| Compound | Space group | Case | Method | Mean-field Curie temperature from the magnetic force theorem [K] |
|---|---|---|---|---|
| trigonal La₂Co₁₅Br₂ | P3̄ | transition: Curie | PBE force theorem, mean field | 1449 |